Simulation summary

According to DFT (r2SCAN), Cu2Sr3BaO6 (C2) has an average bond length from Ba to its 7 closest atoms of 2.671 Å and an average bond length from Sr to its 7 closest atoms of 2.630 Å.
According to DFT (r2SCAN), Au3PdSr2Ba2 (Pmm2) has an average bond length from Ba to its 7 closest atoms of 3.354 Å.
At the hybrid DFT (HSE06) level, BaAlNbO5 (C2/c) shows an average bond length from Ba to its 7 closest atoms of 2.677 Å.
At the hybrid DFT (HSE06) level, Al2BaO4 (P2_1/m) shows an average bond length from Ba to its 7 closest atoms of 2.672 Å.
At the DFT (r2SCAN) level, BaSrH2Br4 (Pm) shows an average bond length from Ba to its 7 closest atoms of 3.155 Å and an average bond length from Sr to its 7 closest atoms of 3.163 Å.